Calculated properties

Compound, Space group, System, Functional, Remark, Result, observed
hexagonal WTa₂C₃, "P6₃/mmc, hexagonal", no spin, r²SCAN, -, formation energy -0.41 eV/atom, -
K2Mn2S3, P21/m, -, GGA-PBE, -, mean atomic volume 26.3 Å^3/atom, -
monoclinic TaCuK₂S₄, "C2, monoclinic", -, an optimally tuned hybrid (PBE-based), -, tuned short-range Hartree–Fock exchange fraction 29.7 %; WF spread Ω for the orbital used to tune the hybrid 2.17 Å², -
monoclinic FeRbSiO₄, "Cm, monoclinic", -, GGA-PBE, -, maximum local moment m_max 3.59 μB; magnetisation μ0M 0.00 T; energetic preference for ferromagnetism over the lowest-lying alternative ordering -36.5 meV per magnetic atom, -
orthorhombic ZnSr₂S₃, "Pnma, orthorhombic", -, r²SCAN, -, mean atomic volume 23.6 Å^3/atom, -
monoclinic AlMnF₅, "C2/c, monoclinic", -, r2SCAN+U, -, formation energy -3.47 eV/atom, -
monoclinic Pd₃Li₁₀Si₂, "Cm, monoclinic", -, r2SCAN+rVV10, -, crystal density 3.47 g/cm^3; decomposition energy ΔEd (compound minus competing phases) 14 meV atom⁻¹; cohesive energy (E_coh) 2.96 eV/atom; N(EF) 0.28 per eV per atom, -
monoclinic AgTaRb₂Po₄, "C2, monoclinic", -, HSE06, -, calculated bandgap 1.55 eV, -
Sr2CuO2Cl2, I4/mmm, "double counting: following, kelvin: 600", PBEsol+DMFT at 600 K, -, share of the density of states projected onto magnetic ions at the poorer gap edge in dynamical mean-field theory (0 if there is no gap or a wide band sets it) 56 %, -
tetragonal CoTl₂F₅, "P4/mmm, tetragonal", -, r2SCAN+U, -, magnetic moment 0.00 μ_B/atom, -
tetragonal SnMn₂Ba₂P₄, "P4̄m2, tetragonal", -, r²SCAN, -, mean atomic volume 24.0 Å^3/atom, -
Ag2LaO4, I41/a, -, GGA-PBE, -, mean atomic volume 14.2 Å^3/atom, -
triclinic SnAu₂K₂S₄, "P1̄, triclinic", -, r2SCAN+rVV10, -, crystal density 5.02 g/cm^3; decomposition energy ΔEd (compound minus competing phases) -14 meV atom⁻¹; cohesive energy (E_coh) 3.59 eV/atom, "density = 4.941 g/cm³ (triclinic, X-ray density)"
orthorhombic InMnO₃, "Pnma, orthorhombic", -, r2SCAN+U, -, calculated minimum vertical gap between the valence and conduction bands 0.10 eV, -
tetragonal CuKAsO₄, "I4̄, tetragonal", -, r²SCAN, -, calculated minimum vertical gap between the valence and conduction bands 1.24 eV, -
Ni2Sn3As3, R-3, -, r²SCAN, -, magnetic moment 0.00 μ_B/atom, -
tetragonal Mn₉O₈Br₂, "P4̄m2, tetragonal", -, r2SCAN+U, the magnetic order is undecided, magnetic moment 0.26 μ_B/atom, -
orthorhombic IrO₂H, "Pmn2₁, orthorhombic", -, r²SCAN, -, crystal density 11.09 g/cm^3; decomposition energy ΔEd (compound minus competing phases) 112 meV atom⁻¹, -
orthorhombic UNBr, "Pmmn, orthorhombic", -, r2SCAN+rVV10, -, crystal density 7.44 g/cm^3; decomposition energy ΔEd (compound minus competing phases) 99 meV atom⁻¹; cohesive energy (E_coh) 5.83 eV/atom, -
monoclinic ThCoI₄Br₂, "C2, monoclinic", -, r2SCAN+U, -, formation energy -1.14 eV/atom, -
rhombohedral BiPb₂SbO₆, "R3, rhombohedral", -, HSE06, -, calculated bandgap 3.04 eV, -
rhombohedral UNCl, "R3̄m, rhombohedral", -, r2SCAN+rVV10, the magnetic order is undecided, absolute spin polarisation at the Fermi level 100 %; energetic preference for ferromagnetism over the lowest-lying alternative ordering 0.3 meV per magnetic atom, -
Cs3IO4, Imm2, -, r2SCAN+rVV10, -, magnetic moment 0.00 μ_B/atom, -
monoclinic Cs₂As₂OF₁₀, "P2₁/m, monoclinic", -, HSE06, -, mean atomic volume 18.8 Å^3/atom, -